{"formula": "zirconium dioxide", "sg": "Pca2_1, #29", "case": "Pt_Zr", "xc": "r²SCAN", "remark": "the spin is unsure", "unpaired electron count at charge +2": 2, "unpaired electron count at charge +1": 1, "unpaired electron count at charge 0": 0.0, "unpaired electron count at charge -1": 1, "unpaired electron count at charge -2": 0.0, "unpaired electron count at charge -4": 0.0}
{"formula": "rutile (titania)", "case": "Li_Ti", "xc": "r²SCAN", "unpaired electron count at charge +1": 0.0, "unpaired electron count at charge 0": 1, "unpaired electron count at charge -1": 0.0, "unpaired electron count at charge -3": 0.0}
{"formula": "normal spinel magnesium aluminum oxide", "case": "B_Mg", "xc": "r²SCAN", "unpaired electron count at charge +1": 0.0, "unpaired electron count at charge 0": 1}
{"formula": "zincblende cadmium sulphide", "case": "Ta_Cd", "xc": "r²SCAN", "remark": "the spin is unsure", "unpaired electron count at charge +3": 0.0, "unpaired electron count at charge +2": 1, "unpaired electron count at charge +1": 2, "on-site magnetic moment of Ta in the +2 charge state, integrated over the PAW sphere [μ_B]": 0.63, "on-site magnetic moment of Ta in the +1 charge state, integrated over the PAW sphere [μ_B]": 1.24}
{"formula": "t-hafnia", "case": "Cr_Hf", "xc": "r²SCAN", "unpaired electron count at charge +2": 0.0, "unpaired electron count at charge +1": 1, "unpaired electron count at charge 0": 2, "unpaired electron count at charge -1": 3, "unpaired electron count at charge -2": 4}
{"formula": "ordered Ga0.125Al0.875N", "sg": "Cm, #8", "case": "Co_Al, chemically ordered alloy, 2a site, 4 N neighbors, mean bond length 1.90 Å", "xc": "r²SCAN", "unpaired electron count at charge +2": 0.0, "unpaired electron count at charge 0": 4, "unpaired electron count at charge -1": 3, "on-site magnetic moment of Co in the 0 charge state, integrated over the PAW sphere [μ_B]": 2.85, "on-site magnetic moment of Co in the -1 charge state, integrated over the PAW sphere [μ_B]": 2.49}
{"formula": "3C-silicon carbide", "case": "Cl_i", "xc": "r²SCAN", "remark": "the spin is unsure; a lower state may be missing", "unpaired electron count at charge +1": 0.0, "unpaired electron count at charge 0": 1, "on-site magnetic moment of Cl in the 0 charge state, integrated over the PAW sphere [μ_B]": 0.01}
{"formula": "zincblende aluminium phosphide", "case": "Sn_P", "xc": "r²SCAN", "remark": "the spin is unsure", "unpaired electron count at charge 0": 1, "unpaired electron count at charge -1": 0.0, "on-site magnetic moment of Sn in the 0 charge state, integrated over the PAW sphere [μ_B]": 0.25}
{"formula": "boron nitride", "sg": "F-43m, #216", "case": "Ti_i", "xc": "r²SCAN", "remark": "the spin is unsure; a lower state may be missing", "unpaired electron count at charge +4": 0.0, "unpaired electron count at charge +2": 0.0, "unpaired electron count at charge 0": 0.0, "unpaired electron count at charge -1": 1, "on-site magnetic moment of Ti in the -1 charge state, integrated over the PAW sphere [μ_B]": 0.57}
{"formula": "diamond cubic silicon", "case": "Al_Si", "xc": "r²SCAN", "unpaired electron count at charge 0": 1, "unpaired electron count at charge -1": 0.0, "on-site magnetic moment of Al in the 0 charge state, integrated over the PAW sphere [μ_B]": 0.02}
{"formula": "ordered Hf0.5Zr0.5O2", "sg": "P2_1, #4", "case": "W_Zr, chemically ordered alloy", "xc": "r²SCAN", "remark": "the spin is unsure", "unpaired electron count at charge +2": 0.0, "unpaired electron count at charge +1": 1, "unpaired electron count at charge 0": 2, "unpaired electron count at charge -2": 2, "unpaired electron count at charge -3": 1, "unpaired electron count at charge -4": 0.0}
{"formula": "wurtzite AlN", "sg": "P63mc", "case": "C on N's site", "xc": "r²SCAN", "remark": "the spin is unsure", "unpaired electron count at charge +5": 0.0, "unpaired electron count at charge +1": 2, "unpaired electron count at charge 0": 1, "unpaired electron count at charge -1": 0.0, "on-site magnetic moment of C in the +1 charge state, integrated over the PAW sphere [μ_B]": 0.64, "on-site magnetic moment of C in the 0 charge state, integrated over the PAW sphere [μ_B]": 0.31}
{"formula": "cubic yttria", "sg": "Ia-3, #206", "case": "W_Y, at the 8a Wyckoff position with 6 O nearest neighbours, average distance 2.28 Å", "xc": "r²SCAN", "remark": "the spin is unsure", "unpaired electron count at charge +3": 0.0, "unpaired electron count at charge +2": 1, "unpaired electron count at charge +1": 2, "unpaired electron count at charge 0": 3, "unpaired electron count at charge -1": 2, "on-site magnetic moment of W in the +2 charge state, integrated over the PAW sphere [μ_B]": 0.82}
{"formula": "ordered In0.125Al0.875N", "sg": "Cm, #8", "case": "B_i, chemically ordered alloy", "xc": "r²SCAN", "remark": "the spin is unsure; a lower state may be missing", "unpaired electron count at charge +3": 0.0, "unpaired electron count at charge +2": 1, "unpaired electron count at charge +1": 0.0, "unpaired electron count at charge 0": 1, "on-site magnetic moment of B in the +2 charge state, integrated over the PAW sphere [μ_B]": 0.30, "on-site magnetic moment of B in the 0 charge state, integrated over the PAW sphere [μ_B]": 0.20}
{"formula": "zincblende zinc(II) selenide", "sg": "F-43m, #216", "case": "Ag_Zn", "xc": "r²SCAN", "unpaired electron count at charge 0": 1, "unpaired electron count at charge -1": 0.0}
{"formula": "hafnon (hafnium orthosilicate)", "case": "C_i", "xc": "r²SCAN", "remark": "the spin is unsure; a lower state may be missing", "unpaired electron count at charge +4": 0.0, "unpaired electron count at charge +2": 0.0, "unpaired electron count at charge 0": 0.0, "unpaired electron count at charge -1": 1, "unpaired electron count at charge -2": 0.0, "on-site magnetic moment of C in the -1 charge state, integrated over the PAW sphere [μ_B]": 0.31}
{"formula": "ordered Ge0.25Si0.75", "sg": "P-4m2, #115", "case": "Na_Si, ordered alloy, 2g site coordinated by 2 Si and 2 Ge, mean distance 2.38 Å", "xc": "r²SCAN", "remark": "the spin is unsure", "unpaired electron count at charge +1": 2, "unpaired electron count at charge -2": 1, "on-site magnetic moment of Na in the +1 charge state, integrated over the PAW sphere [μ_B]": 0.03, "on-site magnetic moment of Na in the -2 charge state, integrated over the PAW sphere [μ_B]": 0.01}
{"formula": "cubic gallium(III) arsenide", "case": "Fe_i", "xc": "r²SCAN", "remark": "a lower state may be missing", "unpaired electron count at charge +2": 4, "unpaired electron count at charge +1": 3, "unpaired electron count at charge 0": 2, "on-site magnetic moment of Fe in the +2 charge state, integrated over the PAW sphere [μ_B]": 3.12, "on-site magnetic moment of Fe in the +1 charge state, integrated over the PAW sphere [μ_B]": 2.78, "on-site magnetic moment of Fe in the 0 charge state, integrated over the PAW sphere [μ_B]": 2.21}
{"formula": "tetragonal BTO", "case": "C_Ti", "xc": "r²SCAN", "remark": "the perfect host is probably unstable at 0 K", "unpaired electron count at charge +3": 1, "unpaired electron count at charge +2": 0.0, "unpaired electron count at charge 0": 0.0}
{"formula": "tetragonal PTO", "sg": "P4mm, #99", "case": "Cu_Pb", "xc": "r²SCAN", "remark": "the spin is unsure", "unpaired electron count at charge +1": 0.0, "unpaired electron count at charge 0": 1, "unpaired electron count at charge -1": 0.0, "on-site magnetic moment of Cu in the 0 charge state, integrated over the PAW sphere [μ_B]": 0.59}
{"formula": "α-gallium(III) oxide", "sg": "R-3c, #167", "case": "N_O", "xc": "r²SCAN", "unpaired electron count at charge +5": 0.0, "unpaired electron count at charge +1": 0.0, "unpaired electron count at charge 0": 1, "unpaired electron count at charge -1": 0.0}
{"formula": "CuAu-I Ga0.5Al0.5As", "case": "Ge_Al, chemically ordered alloy", "xc": "r²SCAN", "unpaired electron count at charge +1": 0.0, "unpaired electron count at charge 0": 1}
{"formula": "rhombohedral yttrium oxyfluoride", "sg": "R-3m, #166", "case": "B_O", "xc": "r²SCAN", "remark": "the spin is unsure", "unpaired electron count at charge +3": 0.0, "unpaired electron count at charge +1": 2, "unpaired electron count at charge -1": 2, "unpaired electron count at charge -2": 1, "unpaired electron count at charge -3": 0.0}
{"formula": "In3AlAs4", "sg": "P-43m", "case": "Cr on Al's site, an ordered alloy", "xc": "r2SCAN+rVV10", "unpaired electron count at charge +1": 2, "unpaired electron count at charge 0": 3, "unpaired electron count at charge -1": 4, "on-site magnetic moment of Cr in the +1 charge state, integrated over the PAW sphere [μ_B]": 2.57, "on-site magnetic moment of Cr in the 0 charge state, integrated over the PAW sphere [μ_B]": 2.92, "on-site magnetic moment of Cr in the -1 charge state, integrated over the PAW sphere [μ_B]": 3.27}